Computed values

Cl/Si(001)-(2×1), Cl-covered everywhere but the reaction site, reaction GeH3CH3(g) → GeH2CH3* + H* (dissociative adsorption) at the two atoms of one dimer (bare Si and bare Si), 2.36 nm² supercell
functional: RPBE//r2SCAN+rVV10
remark: r2SCAN+rVV10 missed its lab check on barriers
activation barrier from the adsorbed state: 0.27 eV
relative energy of the transition state (zero = separated reactants): 0.09 eV
reverse reaction barrier: 1.88 eV